Calculated properties

Ir(PF3)4 adsorbed on Ir(111) precovered with 5.0 P per nm², 1.61 nm² cell | optB88-vdW//rev-vdW-DF2 (remark: the same calculation in rev-vdW-DF2 missed its lab check on clean surfaces; an adsorbed state may be short-lived; the clean surface was searched harder than the layer) | adsorption energy relative to that on the clean surface (positive = destabilized): 0.44 eV
Rh(C2H4)2(acetylacetonate) adsorbed on the Rh(111) surface pre-covered by 10.2 O atoms per nm², 1.57 nm² cell, acac: acetylacetonate | rev-vdW-DF2 (remark: this method missed its lab check on clean surfaces; includes a transfer of charge that depends on the cell, and is probably overstated; it may split as it lands; it binds differently on the clean surface) | adsorption energy relative to that on the clean surface (positive = destabilized): 0.98 eV
CH3CH2OH adsorbate on molybdenum (110) with ethylbenzene preadsorbed at an areal density of 1.7 nm⁻², 1.75 nm² cell, PhEt: ethylbenzene | optB88-vdW//rev-vdW-DF2 (remark: the same calculation in rev-vdW-DF2 missed its lab check on clean surfaces; the search may have missed a lower arrangement of the layer; the clean surface's cell may differ in width) | adsorption energy relative to that on the clean surface (positive = destabilized): 0.15 eV
HCOOH adsorbed on Ru(10-15) precovered with 2.4 Me-amd per nm², 1.69 nm² cell, Me-amd: N,N'-dimethylacetamidinate | rev-vdW-DF2 (remark: this method missed its lab check on clean surfaces; an adsorbed state may be short-lived; the clean surface's cell may differ in width) | adsorption energy relative to that on the clean surface (positive = destabilized): 0.52 eV